First-principles data

near-interface La_Si in an a-La2O3/a-SiO2 stack, 4-coordinated site (all O) in amorphous SiO2, 6.1 Å away from interface 1
functional: TASK
remark: one site in one model; shallow levels aren't counted
stable charge across the gap of amorphous La2O3: -1 e

reaction of adsorbed Hf(NH3)F2 to give adsorbed Hf(NH2)(HF)F on a slab of HfN(100) terminated by Hf/N
functional: harmonic transition-state theory on RPBE//rev-vdW-DF2
remark: the path's real top is probably higher; probably too high; only an estimate, as no saddle converged
log10 of the forward rate constant in s⁻¹ (200 °C): -12.1
log10 of the forward rate constant in s⁻¹ (300 °C): -7.5
log10 of the forward rate constant in s⁻¹ (400 °C): -4.2
log10 of the backward rate constant in s⁻¹ (300 °C): 6.1

Y- and Ta-codoped o-HfO2 (Pca2₁), Y at 6.25% and Ta at 6.25% of the cation sublattice, Hf28Y2Ta2O64 SQS supercell, one configuration, matched to the polar phase's (001) plane at 0% biaxial strain, own lowest-energy orientation
functional: LDA
remark: not checked against measurements
shortest edge of the pseudocubic cell: 4.989 Å
middle edge of the pseudocubic cell: 5.009 Å
longest edge of the pseudocubic cell: 5.189 Å

hydroxylated monoclinic HfO2(001), with 7.6 bridging OH per nm², Hf atom (in C7H12HfNO; bonded to O, N and 5 C, and to 3 O of the surface) of the adsorbed product of the step O-Hf(C5H5)(NMe2)2* + H2O → O-Hf(C5H5)(NMe2)(OH)* + HNMe2 (earlier: HfCp(NMe2)3 binds at O-H and loses NMe2 as HNMe2), coverage 0.95 per nm²
functional: HSE06 ΔSCF on r2SCAN+rVV10 geometries
remark: not checked against measurements; the product may have lower forms; less sure for a transition metal in a compound
core-level Hf 4f7/2 binding-energy shift (relative to Hf bonded to 3 N and 5 C in gaseous HfCp(NMe2)3): 1.14 eV

single In impurity on a subsurface Ni site 1.7 Å deep in ferromagnetic Ni(100)
functional: rev-vdW-DF2
height of In above the clean surface's top atoms: -1.61 Å
displacement of In from the lattice site: 0.09 Å
distance from In to the nearest Ni: 2.52 Å
Bader charge of In: 0.52 e
change in the slab's magnetic moment: -2.4 μB
largest displacement of a host atom: 0.20 Å

Si0.5Ge0.5(100) dimer row with OH on Si and H on Ge in every dimer, alternating side to side, band of the Ge-H stretch of GeH bonded to Ge and two Si (one mode per cell) at the reacting site before the step O-H* + SiMe3(NMe2) → O-SiMe3* + HNMe2, 1.2 nm² supercell
functional: rev-vdW-DF2
remark: one random arrangement of the alloy
harmonic wavenumber: 1948 cm-1

conversion of adsorbed MoBr4 and adsorbed SiCl3 into adsorbed MoBr3 and adsorbed SiBrCl3 on Si-terminated Mo5Si3(110)
functional: harmonic transition-state theory on optB88-vdW//rev-vdW-DF2
remark: the same calculation in rev-vdW-DF2 missed its lab check on barriers; the path's real top is probably higher; only an estimate, as no saddle converged
log10 of the forward rate constant in s⁻¹ (200 °C, per site at unit coverages): 3.6
log10 of the forward rate constant in s⁻¹ (300 °C, per site at unit coverages): 5.2
log10 of the forward rate constant in s⁻¹ (400 °C, per site at unit coverages): 6.3
log10 of the backward rate constant in s⁻¹ (300 °C, per site at unit coverages): 2.0

amorphous In-Zn oxide (In:Zn = 1:3), O atom (bonded to 1 In and 3 Zn; 2.73 Å from the defect) at an O vacancy holding two H (charge 0; as two H on metals; the missing O was bonded to 1 In and 3 Zn; nearest metals In at 2.0 Å, Zn at 2.1 Å, Zn at 2.1 Å, Zn at 2.3 Å and In at 3.3 Å)
functional: LAK on r2SCAN geometries
remark: such values missed their lab check; a learned potential made the glass
quadrupole coupling C_Q of ¹⁷O: -1.46 MHz

Al/Ta(100) (single adatom)
functional: r2SCAN+rVV10
energy change on exchange with a surface atom: 1.223 eV

amorphous SiO2 with 4.1 OH per nm², band of the umbrella of CH3 bonded to Si (2 modes per cell) at the reacting site after the step O-H* + SiMe3(OMe) → O-SiMe2(OMe)* + CH4, 1.5 nm² cell
functional: r2SCAN+rVV10
remark: such values missed their lab check in r2SCAN+rVV10; one small patch, and a learned potential made the glass; the product may have lower forms
harmonic wavenumber (intensity-weighted mean): 1280 cm-1
harmonic wavenumber with D in place of H: 1021 cm-1

a shorted capacitor of polar (Pca21) ZrO2 (001) between W(110) electrodes, 8 cation planes thick, bcc W strained to fit the film, abrupt single-domain model, polarization counted from cubic fluorite, with 1/2 O added and 1/2 H added for each outermost cation at its top interface, polarized away from the top interface
functional: PBEsol on r2SCAN+rVV10 geometries
remark: not checked against measurements; includes any change in the interface's reconstruction
energy change from the stoichiometric interface (relative to O2 and H2 at 0 K, uncorrected): -4.41 eV per OH added

amorphous indium gallium oxide with an atomic In:Ga ratio of 1:5, In atom (bonded to 6 O and 1 H; to 5 O without the defect; 2.30 Å from the defect) at interstitial H (charge -1; as H on metal; nearest metals Ga at 1.5 Å, In at 2.3 Å, Ga at 2.3 Å, Ga at 3.5 Å and Ga at 3.5 Å)
functional: r2SCAN
remark: such values missed their lab check, which had only other elements; a learned potential made the glass; usually not the lowest form at this charge; includes a lasting rearrangement of the glass
quadrupole coupling C_Q of ¹¹⁵In: 337 MHz
field-gradient asymmetry η: 0.37

one Ca atom on free-standing monolayer InSe with one Se vacancy in the upper face, where it lands from above, in a periodic sheet of 63 atoms
functional: HSE06+rVV10 on r2SCAN+rVV10 geometries
highest filled level relative to the vacuum (on the atom's side): -4.69 eV
lowest empty level relative to the vacuum (on the atom's side): -3.36 eV

interstitial O near the Si(001)/HfSiO4 interface, 0.5 Å into the Si from interface 2, the lower (001) face of Si against HfSiO4, bonded to 3 Si at charge +2, bonded to 2 Si at charge -2, Fermi level at the VBM of Si, against O2 molecules
functional: HSE06
remark: one site in one model; not checked against measurements
formation energy (charge 0): -3.86 eV

a-InGaZnO (In:Ga:Zn = 2:3:1), Ga atom (bonded to 4 O; to 5 O without the defect; 3.93 Å from the defect) at interstitial H (charge -1; as a hydroxyl; nearest metals In at 2.6 Å, In at 2.7 Å, In at 2.7 Å, In at 2.8 Å and In at 2.9 Å)
functional: LAK on r2SCAN geometries
remark: such values missed their lab check; a learned potential made the glass; it may ionize in a larger cell; metals trap two of the electrons, and in HSE06 such forms are almost never as stable as charge +1; includes a lasting rearrangement of the glass
quadrupole coupling C_Q of ⁷¹Ga: 25.5 MHz

CH3CH2I* → CH2CH2I* + H* step on the (0001) facet of Ru precovered with 1.3 COD per nm², 1.59 nm² cell, cod: 1,5-cyclooctadiene
functional: r2SCAN+rVV10//rev-vdW-DF2
remark: the same calculation in rev-vdW-DF2 missed its lab check on clean surfaces' barriers; the saddle is mainly another motion than the bond's breaking; a reactant or product has no intact minimum; further bonds break past the saddle
activation barrier from the adsorbed reactant: 0.12 eV

gaseous Cr(CO)5(SMe2)⁺, doublet, cation of: pentacarbonyl(dimethyl sulfide)chromium
functional: ωB97X-D3(BJ)
shortest Cr-C distance (center to ligand): 1.933 Å
longest Cr-C distance (center to ligand): 2.018 Å
Cr-S distance: 2.373 Å
smallest C-Cr-C angle: 90 degrees
largest C-Cr-C angle: 179 degrees
smallest C-Cr-S angle: 89 degrees

3C-silicon carbide, molybdenum on the silicon site (Mo_Si), 3C polytype, charge 0, spin 1, about Td symmetry, nucleus: Si with 4 C at 1.89 Å, 4.36 Å from the atom with the most spin, mean of 6 alike
functional: HSE06
remark: the isotropic part lacks core polarization
principal ²⁹Si hyperfine value (smallest in size): -0.65 MHz
principal ²⁹Si hyperfine value (middle in size): -0.65 MHz
principal ²⁹Si hyperfine value (largest in size): -1.21 MHz

near-interface Ge dangling bond backed by three Ge, GeO2 on Ge(001), 1.5 Å into the Ge from interface 2, total charge 0, reaction: Ge• + NH3 → Ge-NH2 + H
functional: HISS + transition-state theory with a kT/h prefactor
remark: one path at one site in one model; the bonds that change differ from those named; the released atom ends up bonded, not free; not checked against measurements
log10 of the zero-point-corrected forward rate per second (at 125 °C): -1.4
log10 of the zero-point-corrected forward rate per second (at 400 °C): 4.7

BN in the cubic F-43m structure with 3.12% of the B atoms replaced by Sn (2.7×10²¹ cm⁻³), periodically doped with neutral impurities, r2SCAN cell parameters from before doping, excluding SOC
functional: HSE06 on r2SCAN geometries
remark: this method missed its lab check
Fermi level above the valence band edge: 6.243 eV
optical effective mass of the electrons: 0.450 m_e
unscreened plasma energy: 2.85 eV

h-BN (P63/mmc), Be on B's site, at the measured lattice, charge 0, spin 1/2, about C2v symmetry, nucleus: B with 3 N at 1.44 to 1.45 Å, 1.44 Å from the atom with the most spin, mean of 2 alike
functional: HSE06
quadrupole coupling eQVzz/h of ¹¹B: 3.72 MHz
field-gradient asymmetry η: 0.10
net spin on the atom (in its Voronoi cell): -0.011 electrons
net s spin on the atom (in its PAW sphere): -0.004 electrons
net p spin on the atom (in its PAW sphere): -0.015 electrons

vacant Si site near the interface of an amorphous SiO2 overlayer on amorphous InGaZnO4, 1.8 Å from interface 1 on the amorphous SiO2 side
functional: r2SCAN
remark: one site in one model; one charge is only metastable; the defect moves or rebonds away from this site; includes a wider rearrangement of the stack; an unsure charge correction; the same calculation in HSE06 missed its lab check
transition level above valence band of amorphous InGaZnO4 (-2/-3): 2.46 eV

a shorted capacitor of polar (Pca21) Hf0.5Zr0.5O2 (001) between Ti-ended TiN(111) electrodes, 8 cation planes thick, ordered alloy, rock-salt TiN strained to fit the film, single domain, polarization counted from cubic fluorite, with Sn in place of all the outermost cations at its top interface
functional: LDA on r2SCAN+rVV10 geometries
remark: not checked against measurements; an interface reacted
difference between the polarities in the two interfaces' mean electron barrier (polarized up minus down): -0.22 eV
energy difference between the polarities (polarized up minus down): -0.95 J/m²

Si(100)-(2×1), with one NH2 and one H on each dimer, and every NH2 on the same side of the row, band of the rock of CH3 bonded to C (mixed with the C-C stretch of CH3 bonded to C; the higher in wavenumber of 2 such; 2 modes per cell) at the reacting site after the step N-H* + Hf(NEtMe)4 → N-Hf(NEtMe)3* + HNEtMe, 1.2 nm² cell
functional: r2SCAN+rVV10
remark: the product may have lower forms
harmonic wavenumber of the band's lowest mode: 1063 cm-1
harmonic wavenumber of the band's highest mode: 1069 cm-1